Simulation summary

- HfZrCrN₃ (P3m1, no. 156): GGA-PBE average DOS within approximately ±0.2 eV of the Fermi level 0.328 states/eV per atom, spin polarization near EF -5.62 %, largest local magnetic moment (spin contribution) 2.033 μB
- ZrMoMn₂Ru₄ (R3̄m, no. 166), +1.5% biaxial strain in the (0001) plane: r²SCAN average DOS within approximately ±0.2 eV of the Fermi level 0.643 states/eV per atom, spin polarization near EF 68.07 %, largest local magnetic moment (spin contribution) 3.775 μB